Computed values

Compound	System	Functional	Remark	Reaction energy relative to the gas-phase molecule and the pristine glass (negative = exothermic) [eV]
Hf2Si2O5N2 glass	reaction Si-O + HBr → Si-Br + H-O of one molecule with one Si-O bond, at one 1.6 Å bond picked for a low transition state and for a low product, with the attacked Si bonded to 3 O and 1 N, and the leaving O to 1 Si and 1 Hf at an angle of 137° to the bond	r²SCAN+rVV10	this method missed its lab check on reaction energies; a learned potential made the glass; other bonds change too; the search is unsure in glasses with a metal; the attacked bond doesn't fully break	-0.01